[r2SCAN on r2SCAN+rVV10 geometries] low-cristobalite SiO₂ (101) facet terminated by single silanols at 4.9/nm², surface O atom (bonded to Si, and to Zr of the adsorbate; 0.4 Å below the adsorbate-free surface's top heavy atom) beside the adsorbed product of the step Zr-O-H* + HfCl4 → Zr-O-HfCl3* + HCl (earlier: ZrCl4 binds at O-H and loses Cl as HCl, then H2O replaces the grafted group's Cl with OH, releasing HCl (three times)), 0.61 nm⁻² coverage (remark: the product may have lower forms): Bader charge of O (ground state) = -1.44 e, Bader charge of O (with the core hole, counting its charge) = -0.83 e